an isolated pair of neutral Al and Hg atoms, lowest electronic state found, relative to the separate atoms
functional: scalar-relativistic PBE0
remark: not checked against measurements
interaction energy (0.25 Å apart): 9755.9 eV
interaction energy (0.3 Å apart): 6259.0 eV
interaction energy (0.35 Å apart): 4221.4 eV
interaction energy (0.4 Å apart): 2949.4 eV
interaction energy (0.45 Å apart): 2105.9 eV
interaction energy (0.5 Å apart): 1529.8 eV

SiCl4 on β-Si3N4(0001) (6.0 Si-H/nm², 6.0 NH/nm²), coverage 0.67 per nm², intact
functional: r²SCAN+rVV10
remark: not checked against measurements
adsorption energy (negative if bound): -0.38 eV

OH⁻ formation from gaseous CoCl(OH) by electron-induced ion-pair dissociation, leaving CoCl⁺
functional: PBE0-D3(BJ)//ωB97X-D3(BJ)
remark: not checked against measurements
thermochemical threshold energy at 0 K: 11.07 eV

BH3 on the (10-15) surface of ruthenium
functional: optB88-vdW//rev-vdW-DF2
remark: the same calculation in rev-vdW-DF2 missed its lab check
adsorption energy (negative if bound): -2.63 eV

gas-phase dissociation S2 → S + S, parent molecule: disulfur
functional: ωB97M-V//ωB97X-D3(BJ)
remark: not checked against measurements
bond dissociation energy at 0 K: 4.49 eV

amorphous InGaZnO4, Zn atom (bonded to 4 O; 3.95 Å from the defect) at interstitial H (charge +1; as a hydroxyl; nearest metals Ga at 2.4 Å, Ga at 2.5 Å, In at 2.5 Å, In at 2.6 Å and Zn at 3.3 Å)
functional: DFT-r2SCAN
remark: such values missed their lab check; a learned potential made the glass
quadrupole coupling C_Q of ⁶⁷Zn: -13.0 MHz
field-gradient asymmetry η: 0.68

bare Co(0001) slab, reaction Mo(MeCp)(CO)2(NO) → Mo(MeCp)(CO)2* + NO* (Mo(MeCp)(CO)2(NO) = dicarbonyl(methylcyclopentadienyl)(nitrosyl)molybdenum), 0.84 nm² cell
functional: optB88-vdW//r²SCAN+rVV10
remark: r2SCAN+rVV10 missed its lab check on barriers; a higher saddle may lie on the way; other bonds change too
activation barrier (from the adsorbed state): 0.31 eV
transition-state energy (relative to the separated reactants): -2.65 eV

acetic acid adsorbed on bare θ-TaN(0001), ending in Ta, coverage 1.12 per nm², reacted: split into C2H3O (on Ta), O (on Ta) and H (on Ta), 1 C-O and 1 O-H bonds opened
functional: rev-vdW-DF2
remark: the same calculation in r2SCAN+rVV10 missed its lab check; the surface is metastable, as it has a lower form; other products may be lower
reactive adsorption energy from the gas (negative if exothermic): -6.89 eV

amorphous Ta2O5 film surface with an areal OH density of 4.7/nm², reaction [C6H5N]H* + Hf(NMe2)4 → [C6H5N]Hf(NMe2)3* + HNMe2 (Hf(NMe2)4 = tetrakis(dimethylamido)hafnium) at a full inhibitor layer of aniline (bound by aniline + OH* → C6H6N* + H2O; 3.9 per nm²), 1.27 nm² cell
functional: HSE06-D3(BJ)//r²SCAN+rVV10
remark: not checked against measurements; from a constrained structure, not a true saddle; one patch of a glass that a learned potential made; the slab has a lower form
transition-state energy (relative to the separated reactants): 0.60 eV
activation barrier (from the adsorbed state): 1.41 eV

single interstitial Co atom in a-HfSiO4, charge +2, Fermi level at mid-gap, mean over cells' lowest sites
functional: PBEsol on r²SCAN geometries
remark: not checked against measurements; a learned potential made the glass
solution energy (against bulk Co): 2.20 eV
solution energy (against a free Co atom): -3.62 eV

gaseous Si(vinyl)F3⁺, doublet, cation of: trifluoro(vinyl)silane
functional: ωB97X-D3(BJ)
Si-C distance (center to ligand): 1.926 Å
Si-F distance (center to ligand): 1.554 Å
C-Si-F angle: 105 degrees
smallest F-Si-F angle: 113 degrees
largest F-Si-F angle: 114 degrees

dmbd adsorbed on Ru/Si-terminated CsCl-type RuSi(110), dmbd: 2,3-dimethylbutadiene
functional: optB88-vdW//rev-vdW-DF2
remark: the same calculation in rev-vdW-DF2 missed its lab check on binding energies
harmonic free energy of adsorption at 10 Pa (200 °C): 0.05 eV
harmonic free energy of adsorption at 10 Pa (300 °C): 0.34 eV
harmonic free energy of adsorption at 10 Pa (400 °C): 0.64 eV

Rh (Fm-3m), under a constant hydrostatic tension of 2 GPa, in tension along [100], other stresses relaxed, stress and strain counted from the hydrostatic state
functional: DFT-r2SCAN
remark: run without spin, though a magnetic state lies lower at the highest stress; past the first instability in r2SCAN
transverse strain (along [010], at 27.5% tensile strain): -5.8 %
transverse strain (along [010], at 30% tensile strain): -6.2 %
transverse strain (along [010], at 32.5% tensile strain): -6.5 %
transverse strain (along [010], at 35% tensile strain): -6.7 %

wurtzite-type Al0.75Sc0.25N doped with magnesium on 4.17% of the cation sites and oxygen on 4.17% of the anion sites, stress-free, one quasi-random Al34Sc12Mg2N46O2 cell, uniform polarization reversal through the layered hexagonal structure
functional: r²SCAN+rVV10
spontaneous polarization (half the charge switched along c): 114.1 μC/cm²
mean travel of the anions relative to the cations: 1.089 Å
effective charge of an anion over its travel: -2.95 e

gaseous HfCl3(Me-amd), name: trichloro(N,N'-dimethylacetamidinato)hafnium
functional: binary-encounter-Bethe (BEB) theory on Hartree-Fock orbitals with an ωB97M-V threshold
remark: not checked against measurements; Hartree-Fock's electronic state may differ from DFT's
total electron-impact ionization cross section at 70 eV: 25.8 Å²
total electron-impact ionization cross section at 100 eV: 25.2 Å²
total electron-impact ionization cross section at 200 eV: 20.0 Å²
total electron-impact ionization cross section at 500 eV: 11.8 Å²
total electron-impact ionization cross section at 1000 eV: 7.12 Å²

alpha-quartz SiO2 (No. 154), Cu_Si, charge -2, spin 1/2, about C2 symmetry, nucleus: Cu with 4 O at 1.87 to 1.93 Å, part of the defect and with the most spin
functional: PBEsol on HSE06 geometries
net spin on the atom (in its Voronoi cell): 0.672 electrons